GaAl₂N₃ (gallium aluminum nitride) (space group P3m1); GGA-PBE; lattice constant a: 3.157 Å; lattice constant c: 15.30 Å
Si₂CGe (space group R3m), neutral germanium interstitial, 28-site supercell, all Δμ = 0 relative to the elemental phases; PET-OMAD-S (machine-learned potential); formation energy: 2.09 eV
Ta-W-Mo compound TaWMo₂ (space group Fm3̄m); GGA-PBEsol; lattice constant a: 6.336 Å
epsilon-dititanium nitride(001) surface, thickness t = 6.1 Å; GGA-PBE; density of states within about 0.2 eV of the Fermi level: 1.073 states/eV per atom
In₂Al₃P₂As₃ (space group Cm), neutral aluminum vacancy (next to 1 As and 3 P), 30 atoms per supercell; DFT-LDA; mean outward shift of the defect site's first shell of neighbours: -0.064 Å; largest shift of a host atom: 0.355 Å
tin(IV) oxide(0001) surface (space group P3₂21), thickness t = 8.3 Å; DFT-LDA; ionization potential: 7.69 eV [experimental value: SnO2 (P42/mnm): ionisation energy = 8.6 eV]
In-Ga-Bi compound InGaBi₂ (space group R3̄m), substitutional cadmium on the indium site, substitution level 1/7; GGA-PBE; density of states within about 0.4 eV of the Fermi level: 0.583 states/eV per atom
KInS₂ (potassium indium sulfide) (space group R3̄m), (112̄0) face, thickness t = 3.9 Å; r2SCAN meta-GGA; electron affinity: 2.35 eV